| Compound | Space group | Case | Method | Remark | Result |
|---|---|---|---|---|---|
| CoB | Pnma | - | HLE17 | - | electronic density of states near the Fermi level (within about 0.2 eV) 0.202 states/eV per atom |
| SnPt₂Ca₂ | Immm, no. 71 | - | BEEF-vdW | - | electronic density of states near the Fermi level (within about 0.2 eV) 0.550 states/eV per atom |
| In₂Cu₄La | I4/mmm, no. 139 | - | r²SCAN+SOC | - | electronic density of states near the Fermi level (within about 0.2 eV) 0.343 states/eV per atom |
| HfLaGe | P4/nmm, no. 129 | - | r²SCAN+SOC | - | electronic density of states near the Fermi level (within about 0.2 eV) 1.122 states/eV per atom |
| Ta3Cr | Pm-3n | on the lattice of Mo3Cr | r²SCAN | - | electronic density of states near the Fermi level (within about 0.2 eV) 0.695 states/eV per atom; spin polarisation in the vicinity of the Fermi level -19.25 % |
| Mg3Zr2 | R-3m | - | r²SCAN | - | electronic density of states near the Fermi level (within about 0.2 eV) 0.653 states/eV per atom |
| TiRh2Al | P4/mmm | - | LDA (VWN)+SOC | - | electronic density of states near the Fermi level (within about 0.2 eV) 0.757 states/eV per atom; mean Fermi velocity ⟨vF⟩ 3.002 10⁵ m/s |
| ScIr2In | Fm-3m | - | TM | - | electronic density of states near the Fermi level (within about 0.2 eV) 0.173 states/eV per atom; mean Fermi velocity ⟨vF⟩ 4.432 10⁵ m/s |
| AlW₂NbN₄ | P3m1, no. 156 | - | r²SCAN+SOC | - | electronic density of states near the Fermi level (within about 0.2 eV) 0.378 states/eV per atom |
| AlInHfY | P4mm, no. 99 | - | r²SCAN+D3(BJ)-ATM | - | electronic density of states near the Fermi level (within about 0.2 eV) 0.804 states/eV per atom |
| cerium oxyselenide | P3̄m1, no. 164 | - | SOGGA | - | electronic density of states near the Fermi level (within about 0.2 eV) 2.174 states/eV per atom; spin polarisation in the vicinity of the Fermi level 83.72 %; highest spin moment of any atom 0.842 μ_B |
| MnScAsO | P4/nmm, no. 129 | - | HSE06 | - | electronic density of states near the Fermi level (within about 0.2 eV) 0.143 states/eV per atom; spin polarisation in the vicinity of the Fermi level 15.13 %; highest spin moment of any atom 4.390 μ_B |
| Hf₂CB | P4/nmm, no. 129 | - | r²SCAN | - | electronic density of states near the Fermi level (within about 0.2 eV) 0.319 states/eV per atom |
| AgSr₂ | Pnnm, no. 58 | at 4 GPa | PBEsol | - | electronic density of states near the Fermi level (within about 0.2 eV) 0.740 states/eV per atom |
| CuAu₇ | Fm3̄m, no. 225 | - | HSE06 | - | electronic density of states near the Fermi level (within about 0.2 eV) 0.265 states/eV per atom |
| V4CN | C2/m | on the lattice of Ta4CN | revTPSS | - | electronic density of states near the Fermi level (within about 0.2 eV) 0.785 states/eV per atom |
| Pd₃Se₂ | R32, no. 155 | - | r²SCAN | - | electronic density of states near the Fermi level (within about 0.2 eV) 0.364 states/eV per atom |
| Sr2PdPtPb6 | Amm2 | - | r²SCAN | - | electronic density of states near the Fermi level (within about 0.2 eV) 0.387 states/eV per atom |
| ZrScBa₂O₆ | Fm3̄m, no. 225 | - | PBEsol+SOC | - | electronic density of states near the Fermi level (within about 0.2 eV) 0.717 states/eV per atom |
| AlZn₂Ag | Pmmn, no. 59 | - | r²SCAN | - | electronic density of states near the Fermi level (within about 0.2 eV) 0.178 states/eV per atom |
| SnPtMn₂ | F4̄3m, no. 216 | - | HSE06 | not the ground state | electronic density of states near the Fermi level (within about 0.2 eV) 0.629 states/eV per atom; spin polarisation in the vicinity of the Fermi level -70.87 %; highest spin moment of any atom 4.489 μ_B |
| VTa₅ | P4/mmm, no. 123 | uniaxial strain ∥ [110]: +3%, transverse dimensions constant | HSE06 | - | electronic density of states near the Fermi level (within about 0.2 eV) 1.141 states/eV per atom; elastic strain energy 14.44 meV atom⁻¹; axial stress under uniaxial loading (tensile positive) 7.944 GPa |
| AlV₅ | Cmmm, no. 65 | - | WC | - | electronic density of states near the Fermi level (within about 0.2 eV) 1.006 states/eV per atom |
| Si₅CGe₄ | R3m, no. 160 | - | WC | - | electronic density of states near the Fermi level (within about 0.2 eV) 0.072 states/eV per atom |
| YZrIn2 | Fm-3m | - | PBEsol | - | electronic density of states near the Fermi level (within about 0.2 eV) 1.229 states/eV per atom; mean Fermi velocity ⟨vF⟩ 2.807 10⁵ m/s; polarization-averaged intraband plasma energy 4.283 eV; direction-averaged ρλ 11.49 10⁻¹⁶ Ω m² |
| Ti2Ag | I4/mmm | - | HISS | - | electronic density of states near the Fermi level (within about 0.2 eV) 0.348 states/eV per atom; mean Fermi velocity ⟨vF⟩ 5.759 10⁵ m/s |
| Cu₄FeS₄ | I4̄2m, no. 121 | under uniaxial strain of +2% in the [001] direction | HSE06 | - | electronic density of states near the Fermi level (within about 0.2 eV) 0.266 states/eV per atom; spin polarisation in the vicinity of the Fermi level 91.95 %; highest spin moment of any atom 3.606 μ_B; elastic strain energy 1.278 meV atom⁻¹; axial stress under uniaxial loading (tensile positive) 1.174 GPa |
| W₃Ti | P4/mmm, no. 123 | - | OFR2 | - | electronic density of states near the Fermi level (within about 0.2 eV) 0.903 states/eV per atom; mean Fermi velocity ⟨vF⟩ 4.904 10⁵ m/s |
| D022 Ni₃V | - | +1.12% [100]/[001] shear strain | PBEsol | - | electronic density of states near the Fermi level (within about 0.2 eV) 0.661 states/eV per atom; mean Fermi velocity ⟨vF⟩ 2.734 10⁵ m/s; elastic strain energy 0.657 meV atom⁻¹; tangential stress 1.742 GPa |
| AlZnCuAu | P4mm, no. 99 | - | HSE06 | - | electronic density of states near the Fermi level (within about 0.2 eV) 0.196 states/eV per atom; mean Fermi velocity ⟨vF⟩ 11.95 10⁵ m/s |
| NiVTi₂ | P4/mmm, no. 123 | - | r²SCAN | - | electronic density of states near the Fermi level (within about 0.2 eV) 1.082 states/eV per atom; mean Fermi velocity ⟨vF⟩ 3.176 10⁵ m/s; polarization-averaged intraband plasma energy 5.069 eV; Drude plasma frequency for light polarized in the basal plane 5.578 eV; ωp ∥ c 3.855 eV; direction-averaged ρλ 7.115 10⁻¹⁶ Ω m² |
| RuNbTa₂N₄ | Pmm2, no. 25 | - | HSEsol | - | electronic density of states near the Fermi level (within about 0.2 eV) 0.235 states/eV per atom |